First-principles data

Crystal, Space group, Case, Theory, Result
Mo₃InS₃, P6₃/m, "(0001) slab, 8.8 Å thin film", DFT (r2SCAN), mean distance to the nearest neighbour 2.491 Å; distance between the film's outermost nuclei 6.866 Å; shortest distance between two atoms 2.408 Å
Ag5F4Br, I4/m, -, WC, calculated band gap 0.00 eV